Relaxed structures from a DFT study of these cases:
- an O vacancy with added 2 H near the interface of orthorhombic HfO2(100) on amorphous SiO2
- an O vacancy near the interface of orthorhombic HfO2(100) on amorphous SiO2

They can include metastable forms and reference structures, such as a clean host or a free molecule. Learned potentials proposed many of the starting structures, and made any amorphous part.

A periodic cell (H2Hf50O173Si37, charge +2), relaxed in r2SCAN:
262
Lattice="11.2608 0 0 0.0512 11.2991 0 0 0 25.829" pbc="T T T"
O 9.628 7.99 -0.002
O 11.146 10.246 0.03
O 6.691 1.091 0.136
O 2.85 6.025 0.173
O 4.919 7.654 0.2
O 9.254 1.916 0.306
O 0.311 6.763 0.332
O 7.22 8.847 0.265
O 4.832 4.137 0.434
O 2.436 10.922 0.383
Hf 2.407 1.848 0.923
Hf 9.064 4.119 0.932
Hf 1.068 4.95 0.908
Hf 3.529 9.282 1.035
Hf 11.24 8.588 1.166
Hf 6.792 10.696 1.229
Hf 5.874 2.793 1.346
Hf 4.609 5.887 1.261
Hf 10.421 0.621 1.418
Hf 8.189 7.389 1.389
O 4.219 1.594 1.787
O 10.856 3.693 1.836
O 8.745 10.703 1.75
O 6.545 6.181 1.867
O 1.84 8.428 1.891
O 0.943 1.102 2.449
O 7.672 3.328 2.416
O 2.02 3.408 2.434
O 5.321 10.07 2.399
O 9.89 7.908 2.545
O 8.857 5.593 2.571
O 4.155 7.898 2.624
O 6.471 1.02 2.718
O 3.254 5.582 2.679
O 10.996 10.197 2.67
O 0.731 6.107 2.96
O 7.478 8.62 3.006
O 3.016 10.685 3.048
O 9.765 1.618 3.121
O 5.297 3.962 3.059
Hf 4.594 0.519 3.583
Hf 0.264 2.848 3.588
Hf 7.027 5.095 3.618
Hf 2.42 7.303 3.583
Hf 9.228 9.671 3.68
Hf 5.622 8.574 3.937
Hf 7.917 1.816 3.992
Hf 3.417 4.06 3.999
Hf 10.268 6.278 3.986
Hf 1.256 10.854 3.96
O 3.469 1.955 4.474
O 10.293 4.218 4.516
O 5.793 6.502 4.472
O 1.252 8.752 4.505
O 8.061 11.056 4.537
O 0.505 1.299 5.024
O 7.271 3.56 5.05
O 9.533 8.082 5.038
O 5.038 10.326 5.03
O 2.731 5.812 5.123
O 1.663 3.552 5.229
O 8.426 5.814 5.196
O 3.909 8.062 5.225
O 10.661 10.35 5.248
O 6.141 1.3 5.307
O 4.645 4.246 5.732
O 0.153 6.504 5.747
O 6.907 8.794 5.697
O 2.424 11.036 5.749
O 9.118 2.022 5.764
Hf 2.3 1.803 6.247
Hf 4.572 6.326 6.217
Hf 0.074 8.599 6.2
Hf 9.061 4.078 6.25
Hf 6.823 10.859 6.253
Hf 10.308 0.636 6.575
Hf 5.837 2.87 6.634
Hf 1.353 5.122 6.641
Hf 8.09 7.407 6.553
Hf 3.627 9.638 6.588
O 6.403 6.195 7.096
O 4.102 1.735 7.209
O 10.883 3.988 7.173
O 1.901 8.469 7.166
O 8.644 10.783 7.174
O 0.818 1.147 7.588
O 9.883 7.928 7.63
O 7.605 3.436 7.698
O 3.155 5.638 7.693
O 5.391 10.205 7.663
O 8.745 5.67 7.817
O 4.303 7.931 7.8
O 11.018 10.147 7.824
O 6.506 1.149 7.947
O 1.974 3.387 7.928
O 7.515 8.515 8.338
O 9.738 1.763 8.428
O 5.243 3.927 8.431
O 0.764 6.24 8.439
O 3.058 10.755 8.388
Hf 2.601 7.321 8.822
Hf 4.73 0.629 8.936
Hf 0.16 2.919 8.919
Hf 6.906 5.203 8.875
H 0.465 8.584 8.903
Hf 9.164 9.712 8.87
Hf 10.118 6.382 9.135
Hf 1.201 10.927 9.084
Hf 7.888 1.939 9.313
Hf 3.432 3.971 9.331
Hf 5.684 8.69 9.252
O 1.133 8.674 9.601
O 5.655 6.589 9.658
O 10.3 4.372 9.852
O 3.498 1.909 9.985
O 8.26 11.238 9.956
O 0.61 1.281 10.095
O 9.678 8.14 10.22
O 2.725 5.774 10.261
O 5.07 10.416 10.29
O 10.695 10.385 10.332
O 7.275 3.716 10.378
O 8.378 5.982 10.37
O 3.822 8.158 10.457
O 6.151 1.448 10.59
O 1.633 3.501 10.634
O 7.006 8.954 10.894
O 4.643 4.285 11.049
O 2.102 10.748 11.082
O 9.089 2.223 11.154
O 11.218 6.552 11.308
Hf 4.47 6.384 11.409
Hf 2.144 1.538 11.514
Hf 8.991 4.271 11.485
Hf 0.189 8.843 11.538
Hf 9.914 0.447 11.649
Hf 6.701 10.942 11.66
Hf 8.211 7.587 11.79
Hf 1.39 5.165 11.876
Hf 5.893 3.038 12.099
O 6.393 6.378 12.107
H 10.704 6.53 12.149
Hf 3.375 9.514 12.149
O 10.822 4.007 12.504
O 0.268 1.492 12.592
O 8.442 11.03 12.575
O 3.469 0.893 12.883
O 3.102 5.75 12.864
O 8.795 5.829 12.949
O 9.909 8.191 12.856
O 10.971 10.333 12.958
O 6.076 1.255 13.101
O 4.615 7.753 13.067
O 5.223 10.317 13.076
O 1.889 3.28 13.248
O 7.457 3.836 13.179
Si 0.257 2.875 13.413
Si 6.097 7.252 13.519
O 7.294 8.291 13.484
O 4.515 3.355 13.559
Si 4.792 0.467 13.758
O 0.869 5.853 13.755
Si 10.316 9.27 14.041
O 2.677 9.773 13.995
Si 7.816 5.178 14.116
Si 2.34 6.086 14.346
Si 3.164 3.461 14.399
O 6.476 6.037 14.565
O 0.36 8.634 14.732
O 10.979 2.676 14.867
Si 1.927 8.887 15.101
O 9.203 9.599 15.141
O 2.901 4.833 15.201
O 2.627 7.42 15.167
O 4.736 0.636 15.375
O 2.819 2.274 15.438
O 8.695 4.982 15.44
O 0.375 0.279 15.945
Si 11.003 1.738 16.192
Si 4.07 1.784 16.352
O 9.514 7.335 16.399
O 4.99 3.134 16.483
O 9.451 1.523 16.581
Si 9.223 8.917 16.642
O 1.871 9.534 16.591
Si 9.396 5.752 16.703
O 10.782 4.981 17.024
Si 0.635 10.444 17.114
O 7.441 3.078 17.218
O 0.532 2.591 17.311
O 7.808 9.134 17.432
O 10.508 9.611 17.365
Si 5.989 3.586 17.687
Si 8.612 2.159 17.809
O 3.656 1.352 17.856
Si 11.023 3.779 18.106
O 6.058 5.16 18.089
O 8.595 5.566 18.07
O 1.004 11.23 18.475
O 7.935 0.966 18.651
O 9.65 3.084 18.655
Si 7.067 8.9 18.895
O 5.525 2.757 18.989
Si 7.296 5.795 18.97
O 5.45 9.055 19.156
Si 4.239 1.839 19.316
O 0.64 4.288 19.331
O 7.285 7.361 19.285
O 1.221 6.879 19.66
O 10.002 0.004 19.872
Si 8.416 0.097 19.925
O 7.79 9.933 19.907
Si 0.333 10.923 19.921
O 4.734 0.546 20.12
O 0.484 9.342 20.105
O 3.266 2.651 20.347
Si 1.131 5.413 20.348
O 3.045 8.711 20.34
O 7.442 5.03 20.378
Si 1.516 8.208 20.546
Si 4.65 8.768 20.562
O 2.608 5.095 20.891
O 0.96 0.46 21.108
O 5.06 4.349 21.151
O 8.034 0.897 21.252
O 5.146 7.411 21.304
Si 3.55 3.9 21.381
O 0.159 5.489 21.647
Si 4.685 0.167 21.697
Si 6.558 4.601 21.657
O 5.014 9.887 21.682
O 1.101 7.894 22.087
O 7.192 3.248 22.246
O 3.257 0.466 22.333
Si 7.247 1.654 22.402
Si 1.682 0.672 22.519
O 5.77 1.017 22.538
O 6.467 5.754 22.798
Si 0.44 6.59 22.805
Si 5.435 7.005 22.847
O 3.376 3.672 22.987
O 1.383 2.143 23.132
O 4.058 6.683 23.626
O 1.237 10.89 23.638
O 10.339 6.768 23.654
O 6.155 8.204 23.705
O 8.102 1.408 23.765
O 1.579 6.166 23.864
Si 2.517 2.851 24.087
Si 2.792 6.938 24.628
O 3.318 1.746 24.939
O 2.613 8.469 25.138
Si 7.894 1.931 25.245
Si 10.124 6.439 25.234
Si 5.859 8.679 25.197
Si 1.137 11.079 25.218
O 1.874 3.579 25.458
O 10.617 4.779 25.483
O 7.398 3.43 25.612
O 5.184 10.104 25.594
O 0.583 1.248 25.753
O 8.583 5.895 25.797

A periodic cell (H2Hf50O173Si37, charge +2), relaxed in r2SCAN:
262
Lattice="11.2608 0 0 0.0512 11.2991 0 0 0 25.829" pbc="T T T"
O 11.15 10.241 0.023
O 6.699 1.085 0.132
O 2.851 6.022 0.158
O 4.92 7.656 0.192
O 9.262 1.911 0.306
O 0.318 6.759 0.319
O 7.224 8.842 0.26
O 4.837 4.13 0.433
O 2.44 10.921 0.373
Hf 2.412 1.843 0.919
Hf 9.071 4.113 0.93
Hf 1.073 4.949 0.912
Hf 3.534 9.285 1.038
Hf 4.613 5.887 1.246
Hf 11.248 8.582 1.157
Hf 6.802 10.691 1.225
Hf 5.88 2.785 1.345
Hf 10.428 0.614 1.416
Hf 8.193 7.381 1.383
O 8.754 10.695 1.744
O 4.227 1.583 1.776
O 10.863 3.686 1.833
O 6.547 6.174 1.862
O 1.847 8.418 1.883
O 0.951 1.093 2.444
O 7.681 3.317 2.416
O 2.027 3.397 2.429
O 5.33 10.056 2.389
O 9.898 7.899 2.537
O 8.861 5.584 2.562
O 4.161 7.886 2.618
O 6.478 1.011 2.716
O 3.262 5.568 2.663
O 11.004 10.188 2.663
O 0.738 6.095 2.942
O 7.488 8.61 2.999
O 3.024 10.67 3.025
O 9.774 1.608 3.12
O 5.309 3.943 3.06
Hf 4.603 0.505 3.574
Hf 0.271 2.839 3.585
Hf 7.035 5.083 3.613
Hf 2.428 7.29 3.573
Hf 9.238 9.66 3.675
Hf 5.635 8.559 3.929
Hf 1.267 10.842 3.949
Hf 7.926 1.806 3.994
Hf 3.429 4.046 3.988
Hf 10.274 6.27 3.975
O 3.48 1.942 4.46
O 10.301 4.212 4.511
O 5.8 6.486 4.466
O 1.266 8.744 4.492
O 8.07 11.045 4.526
O 0.514 1.286 5.021
O 9.544 8.074 5.035
O 5.051 10.31 5.01
O 7.282 3.553 5.054
O 2.744 5.797 5.104
O 1.674 3.534 5.213
O 8.434 5.809 5.187
O 3.921 8.047 5.217
O 10.675 10.339 5.243
O 6.157 1.289 5.308
O 4.657 4.231 5.73
O 0.167 6.499 5.717
O 6.921 8.774 5.688
O 2.441 11.028 5.729
O 9.13 2.012 5.763
Hf 2.31 1.79 6.235
Hf 4.581 6.311 6.209
Hf 0.089 8.588 6.19
Hf 6.835 10.839 6.245
Hf 9.071 4.075 6.251
Hf 10.33 0.627 6.569
Hf 5.848 2.857 6.635
Hf 1.359 5.113 6.618
Hf 8.114 7.395 6.556
Hf 3.634 9.622 6.572
O 6.413 6.192 7.099
O 1.913 8.457 7.144
O 4.116 1.724 7.184
O 10.896 3.96 7.159
O 8.659 10.773 7.158
O 0.84 1.14 7.594
O 9.904 7.929 7.634
O 5.39 10.189 7.631
O 7.619 3.421 7.709
O 3.167 5.621 7.667
O 8.761 5.662 7.808
O 4.307 7.916 7.799
O 11.046 10.152 7.826
O 6.515 1.13 7.949
O 1.986 3.38 7.917
O 7.518 8.52 8.335
O 9.752 1.735 8.424
O 5.253 3.918 8.449
O 0.779 6.228 8.361
O 3.062 10.747 8.367
Hf 2.598 7.302 8.804
Hf 4.723 0.606 8.908
Hf 0.173 2.912 8.914
Hf 6.926 5.199 8.857
H 0.522 8.637 8.865
Hf 9.194 9.706 8.853
Hf 1.224 10.933 9.111
Hf 10.165 6.388 9.164
Hf 5.699 8.658 9.243
Hf 7.921 1.903 9.299
Hf 3.42 3.972 9.308
O 1.169 8.697 9.587
O 5.641 6.547 9.665
O 10.274 4.338 9.832
O 3.495 1.919 9.934
O 8.28 11.21 9.954
O 0.592 1.277 10.111
O 2.748 5.758 10.228
O 9.576 8.145 10.211
O 5.122 10.395 10.229
O 7.251 3.684 10.395
O 8.367 5.948 10.369
O 10.733 10.328 10.352
O 3.805 8.136 10.457
O 6.159 1.408 10.584
O 1.605 3.532 10.626
O 6.96 8.907 10.95
O 11.267 6.591 11.02
O 4.585 4.209 11.134
O 2.273 10.864 11.082
O 9.082 2.2 11.161
Hf 4.431 6.356 11.409
Hf 2.165 1.619 11.496
Hf 9.003 4.263 11.483
Hf 0.104 8.671 11.516
Hf 9.936 0.407 11.648
Hf 6.694 10.892 11.659
Hf 1.235 5.298 11.824
Hf 8.206 7.531 11.813
Hf 5.948 2.987 11.956
O 6.348 6.342 12.11
Hf 3.315 9.446 12.123
O 10.807 4.011 12.497
O 0.283 1.486 12.596
O 8.434 11.006 12.56
O 3.568 1.298 12.918
O 3.028 5.776 12.856
O 9.848 8.164 12.886
O 10.952 10.289 12.928
O 8.74 5.789 12.96
O 5.097 10.434 13.018
O 6.129 1.312 13.128
O 4.587 7.757 13.06
O 7.403 3.798 13.184
O 1.861 3.311 13.287
Si 0.237 2.875 13.399
Si 6.05 7.211 13.518
O 7.259 8.226 13.537
Si 4.794 0.589 13.741
O 0.777 5.96 13.708
O 4.545 3.594 13.838
Si 10.281 9.269 14.03
O 2.623 9.841 13.956
Si 7.769 5.138 14.11
Si 2.247 6.157 14.304
H 5.061 4.219 14.382
Si 2.999 3.519 14.494
O 6.363 5.935 14.543
O 10.939 2.694 14.849
O 0.322 8.664 14.756
O 2.6 7.483 15.117
Si 1.891 8.948 15.073
O 9.172 9.618 15.136
O 2.73 4.91 15.238
O 4.722 0.721 15.366
O 2.766 2.317 15.522
O 8.622 4.994 15.457
O 0.33 0.301 15.931
Si 10.959 1.758 16.177
Si 4.056 1.823 16.387
O 9.478 7.348 16.393
O 4.949 3.198 16.532
O 9.408 1.554 16.567
Si 9.201 8.934 16.633
O 1.86 9.587 16.57
Si 9.357 5.769 16.699
O 10.745 4.993 17.003
Si 0.607 10.469 17.1
O 7.407 3.097 17.233
O 0.496 2.608 17.293
O 7.791 9.147 17.438
O 10.488 9.624 17.359
Si 5.972 3.618 17.735
Si 8.587 2.178 17.812
O 3.668 1.359 17.882
Si 10.996 3.799 18.093
O 6.042 5.19 18.132
O 8.578 5.582 18.079
O 0.976 11.261 18.459
O 7.926 0.978 18.651
O 9.628 3.103 18.653
Si 7.062 8.915 18.904
O 5.524 2.769 19.025
Si 7.296 5.818 19.001
O 5.444 9.059 19.159
Si 4.242 1.842 19.348
O 0.628 4.309 19.306
O 7.297 7.383 19.315
O 1.221 6.89 19.65
O 9.995 0.018 19.885
Si 8.409 0.114 19.929
O 7.78 9.953 19.914
Si 0.328 10.939 19.912
O 4.745 0.548 20.14
O 0.489 9.358 20.079
Si 1.125 5.423 20.334
O 3.041 8.717 20.347
O 3.264 2.651 20.371
O 7.444 5.039 20.399
Si 1.509 8.22 20.538
Si 4.646 8.769 20.567
O 2.6 5.097 20.877
O 0.97 0.467 21.097
O 8.023 0.921 21.247
O 5.053 4.367 21.161
O 5.146 7.409 21.301
Si 3.543 3.914 21.39
O 0.153 5.498 21.633
Si 4.689 0.161 21.717
Si 6.551 4.609 21.674
O 5.015 9.882 21.691
O 1.075 7.909 22.074
O 3.257 0.461 22.341
O 7.174 3.253 22.264
Si 7.242 1.659 22.414
Si 1.681 0.675 22.515
O 5.772 1.008 22.561
O 6.464 5.762 22.812
Si 0.431 6.597 22.794
Si 5.433 7.013 22.848
O 3.368 3.692 22.995
O 1.385 2.147 23.125
O 4.054 6.694 23.62
O 10.332 6.76 23.646
O 1.229 10.892 23.629
O 6.156 8.213 23.698
O 8.114 1.41 23.764
O 1.578 6.179 23.845
Si 2.513 2.855 24.087
Si 2.787 6.945 24.621
O 3.32 1.747 24.931
O 2.609 8.474 25.135
Si 7.902 1.927 25.246
Si 10.127 6.432 25.229
Si 5.861 8.683 25.194
Si 1.139 11.076 25.211
O 1.874 3.576 25.459
O 10.622 4.774 25.483
O 7.404 3.425 25.612
O 5.189 10.107 25.59
O 0.586 1.244 25.749
O 8.586 5.887 25.791
O 9.631 7.984 25.821

A periodic cell (H2Hf50O173Si37, charge +4), relaxed in HSE06:
262
Lattice="11.2608 0 0 0.0512 11.2991 0 0 0 25.829" pbc="T T T"
O 9.621 7.969 0.001
O 11.153 10.23 0.03
O 6.703 1.076 0.141
O 2.842 6.013 0.15
O 4.909 7.657 0.204
O 9.258 1.901 0.307
O 0.303 6.745 0.323
O 7.214 8.833 0.275
O 4.838 4.123 0.449
O 2.437 10.915 0.382
Hf 2.41 1.824 0.907
Hf 9.068 4.1 0.925
Hf 1.064 4.934 0.884
Hf 3.524 9.27 1.034
Hf 4.601 5.88 1.234
Hf 11.239 8.566 1.153
Hf 6.793 10.681 1.231
Hf 5.884 2.774 1.343
Hf 10.425 0.594 1.407
Hf 8.182 7.369 1.386
O 4.219 1.585 1.796
O 10.858 3.704 1.847
O 8.746 10.683 1.762
O 6.528 6.172 1.883
O 1.833 8.427 1.907
O 7.674 3.319 2.424
O 2.022 3.387 2.434
O 5.336 10.062 2.426
O 0.936 1.085 2.451
O 9.886 7.896 2.542
O 8.845 5.582 2.581
O 4.147 7.895 2.643
O 6.477 1.013 2.716
O 3.262 5.57 2.668
O 10.998 10.176 2.669
O 0.732 6.11 2.961
O 7.478 8.595 3.022
O 9.773 1.607 3.119
O 5.306 3.933 3.077
O 3.021 10.678 3.054
Hf 4.598 0.505 3.57
Hf 0.268 2.823 3.568
Hf 7.017 5.078 3.608
Hf 2.404 7.283 3.567
Hf 9.225 9.649 3.665
Hf 5.621 8.55 3.941
Hf 7.928 1.8 3.979
Hf 3.422 4.036 3.973
Hf 10.264 6.266 3.973
Hf 1.261 10.821 3.952
O 3.488 1.939 4.495
O 10.317 4.211 4.536
O 5.804 6.49 4.503
O 1.269 8.736 4.537
O 8.064 11.045 4.54
O 0.522 1.272 5.032
O 9.536 8.062 5.042
O 7.289 3.544 5.061
O 2.741 5.791 5.109
O 5.043 10.314 5.053
O 1.669 3.523 5.218
O 8.43 5.794 5.205
O 10.661 10.326 5.244
O 6.144 1.294 5.299
O 3.929 8.045 5.276
O 4.649 4.235 5.737
O 0.16 6.497 5.742
O 6.915 8.788 5.715
O 9.133 2.008 5.769
O 2.441 11.022 5.76
Hf 2.305 1.773 6.23
Hf 9.084 4.054 6.231
Hf 4.559 6.294 6.219
Hf 0.065 8.581 6.211
Hf 6.821 10.847 6.219
Hf 10.342 0.614 6.55
Hf 8.086 7.377 6.528
Hf 5.857 2.865 6.604
Hf 1.357 5.093 6.596
Hf 3.642 9.627 6.595
O 6.391 6.211 7.137
O 4.114 1.741 7.239
O 10.889 3.954 7.209
O 1.882 8.554 7.207
O 8.633 10.794 7.165
O 0.83 1.12 7.608
O 9.836 7.929 7.636
O 7.614 3.432 7.711
O 3.132 5.634 7.677
O 5.414 10.202 7.719
O 8.759 5.648 7.826
O 10.999 10.148 7.801
O 6.509 1.157 7.924
O 1.99 3.361 7.91
O 4.245 7.951 7.893
O 9.754 1.722 8.45
O 5.266 3.948 8.428
O 0.756 6.247 8.352
O 7.491 8.501 8.365
O 3.089 10.774 8.412
Hf 2.465 7.374 8.816
Hf 9.159 9.708 8.779
Hf 4.737 0.643 8.893
Hf 0.192 2.843 8.886
Hf 6.924 5.198 8.855
Hf 10.159 6.37 9.12
Hf 1.224 10.767 9.083
Hf 5.695 8.654 9.244
Hf 7.9 1.916 9.265
Hf 3.44 4.011 9.252
O 5.661 6.602 9.71
O 1.269 8.719 9.811
O 10.412 4.38 9.918
O 8.188 11.189 9.928
O 3.565 1.935 10.007
O 0.653 1.176 10.132
O 2.718 5.767 10.215
O 9.562 8.128 10.223
O 10.619 10.352 10.299
O 7.302 3.689 10.38
O 8.397 5.935 10.376
O 5.02 10.43 10.414
O 6.189 1.432 10.563
O 1.629 3.462 10.566
O 3.795 8.166 10.614
O 6.936 8.94 10.975
O 9.143 2.19 11.132
O 4.623 4.299 11.052
O 0.116 6.624 11.084
O 2.249 10.77 11.117
Hf 11.184 8.675 11.304
Hf 4.45 6.348 11.409
Hf 2.223 1.521 11.461
Hf 9.007 4.252 11.483
Hf 10.053 0.479 11.629
Hf 6.877 10.963 11.625
Hf 1.199 5.118 11.661
Hf 8.121 7.497 11.817
Hf 5.935 3.025 12.001
Hf 3.792 9.729 11.959
O 6.347 6.296 12.155
O 10.852 3.961 12.523
O 0.358 1.433 12.646
O 8.595 11.013 12.562
O 2.751 6 12.717
O 9.784 8.177 12.817
O 3.553 0.722 12.863
O 11.096 10.183 12.897
O 8.773 5.766 12.964
O 6.179 1.248 13.053
O 1.927 3.281 13.221
O 7.47 3.772 13.165
O 4.592 7.679 13.153
O 5.342 10.308 13.157
Si 0.32 2.837 13.42
H 1.594 10.197 13.449
O 4.523 3.252 13.468
O 7.264 8.177 13.55
Si 6.067 7.151 13.588
O 2.334 9.605 13.721
Si 4.919 0.512 13.767
O 0.779 5.809 13.935
Si 10.255 9.223 13.972
Si 7.801 5.101 14.126
Si 3.214 3.422 14.338
Si 2.36 6.093 14.311
H 0.043 5.751 14.552
O 6.438 5.91 14.595
O 0.243 8.483 14.72
O 11.007 2.715 14.86
O 3.053 4.867 15.043
O 2.597 7.427 15.145
Si 1.767 8.796 15.108
O 9.192 9.612 15.096
O 4.796 0.695 15.366
O 2.848 2.292 15.417
O 8.712 4.979 15.439
O 0.345 0.326 15.924
Si 10.98 1.788 16.198
Si 4.099 1.826 16.359
O 9.457 7.346 16.38
O 4.984 3.191 16.471
O 1.821 9.597 16.48
O 9.43 1.585 16.559
Si 9.182 8.937 16.61
Si 9.343 5.772 16.729
O 10.765 5.036 17.003
Si 0.585 10.493 17.095
O 7.42 3.114 17.213
O 0.522 2.646 17.293
O 10.492 9.618 17.303
O 7.782 9.17 17.403
Si 5.976 3.63 17.694
O 3.664 1.373 17.837
Si 8.597 2.204 17.806
Si 11.013 3.829 18.1
O 6.041 5.2 18.097
O 8.568 5.573 18.091
O 0.987 11.245 18.448
O 7.949 1.007 18.648
O 9.643 3.133 18.63
Si 7.05 8.935 18.881
O 5.505 2.784 18.972
Si 7.27 5.831 18.995
O 5.437 9.066 19.145
Si 4.231 1.859 19.314
O 0.64 4.331 19.307
O 7.294 7.401 19.26
O 1.242 6.89 19.647
O 10.005 0.008 19.845
Si 8.422 0.127 19.919
O 7.78 9.974 19.873
Si 0.331 10.922 19.911
O 0.494 9.342 20.039
O 4.724 0.564 20.104
O 3.252 2.665 20.33
Si 1.139 5.433 20.346
O 3.041 8.722 20.347
O 7.411 5.072 20.395
Si 1.513 8.22 20.536
Si 4.646 8.782 20.562
O 2.61 5.099 20.881
O 0.968 0.435 21.101
O 8.058 0.922 21.247
O 5.056 4.326 21.175
O 5.148 7.43 21.304
Si 3.538 3.901 21.381
O 0.157 5.509 21.632
Si 4.688 0.184 21.683
Si 6.546 4.611 21.678
O 5.018 9.908 21.665
O 1.052 7.923 22.064
O 7.212 3.266 22.245
O 3.26 0.478 22.323
Si 7.257 1.671 22.394
Si 1.684 0.655 22.515
O 5.779 1.038 22.505
O 6.442 5.765 22.813
Si 0.416 6.612 22.79
Si 5.426 7.025 22.848
O 3.338 3.667 22.979
O 1.364 2.117 23.131
O 4.047 6.715 23.624
O 10.32 6.755 23.65
O 1.252 10.869 23.635
O 6.147 8.218 23.708
O 8.096 1.408 23.761
O 1.565 6.207 23.843
Si 2.496 2.834 24.076
Si 2.779 6.949 24.62
O 3.308 1.74 24.931
Si 7.899 1.916 25.243
Si 10.116 6.422 25.228
O 2.598 8.468 25.162
Si 5.856 8.678 25.202
Si 1.142 11.061 25.211
O 1.86 3.557 25.452
O 10.61 4.766 25.48
O 7.401 3.409 25.625
O 5.186 10.097 25.62
O 0.584 1.224 25.755
O 8.583 5.877 25.808
